Simulation summary

HSE06 hybrid DFT gives a regular O atom near the interface of amorphous Al2O3 on β-Ga2O3(-201) (5.0 Å into the amorphous Al2O3 from interface 1, total charge +1, reaction: O-H → H on another O, sought towards the channel's middle) (remark: one path at one site in one model; the products have a lower arrangement; not checked against measurements) a reverse reaction barrier of 0.59 eV and an energy difference between final and initial states, E_f − E_i of 0.39 eV. RPBE//r2SCAN+rVV10 predicts that the ligand transfer F* + Hacac → acac* + HF, which hands acac to a top Al atom (originally bonded to 4 F and 2 O) on amorphous AlOF (1.39 nm² cell) (remark: r2SCAN+rVV10 missed its lab check on barriers; a higher saddle may lie on the way; a lower path may exist; one site of one small amorphous model; other bonds change too; the barrier may be largely the molecule's release from another site; the starting site has a lower form) has a reverse activation barrier relative to the adsorbed products of 0.16 eV. rev-vdW-DF2//r2SCAN+rVV10 predicts that the reaction SiH2CH3* + H* → SiH2* + CH4(g) (elimination from an adsorbed fragment; the group's CH3 leaves with the other site's H) at the two atoms of one dimer (Ge-SiH2CH3 and Ge-H) on otherwise H-terminated Si(001)-(2×1) (surface cell area 2.36 nm²) (remark: not checked against measurements; the path's product lies well above the lowest) has an E_a,rev (from adsorbed products) of 0.94 eV. HSE06 hybrid DFT predicts that dangling bond on a germanium atom with two Ge and one O nearest neighbors, in the vicinity of the SiO2/Ge(001) interface (0.6 Å into the Ge from interface 1, total charge 0, reaction: Ge• + H2O → Ge-OH + H) (remark: one path at one site in one model; the bonds that change differ from those named; the released atom ends up bonded, not free; an end point may not be fully relaxed; not checked against measurements) has a reverse reaction barrier of 0.27 eV.